First-principles data

| Compound | System | Functional | Remark | O K-edge absorption onset at a cross section of 0.25 Mb [eV] | Centre of gravity of the oxygen K-edge X-ray absorption spectrum over 528–548 eV [eV] | Photon energy hν of the single maximum in the O K-edge photoabsorption cross-section [eV] |
|---|---|---|---|---|---|---|
| amorphous In-Zn oxide (In:Zn = 1:3) | O atom (of a hydroxyl; neighbours Zn at 2.02 Å (which has 4 O), Zn at 2.06 Å (4 O), In at 2.20 Å (5 O); H at 0.990 Å; 0.99 Å from the defect) at interstitial H (charge +1; as a hydroxyl; nearest metals Zn at 2.4 Å, Zn at 2.4 Å, Zn at 2.6 Å, Zn at 2.6 Å and In at 2.6 Å), 1 eV broadening, energy scale calibrated to ZnO's measured peak | LAK with a full core hole on r²SCAN geometries | such values missed their lab check; a learned potential made the glass | 533.61 | 539.46 | 538.5 |